Computed values

When Ag11Sb (#63) is calculated with DFT-r2SCAN, the V/N is 18 Å^3/atom.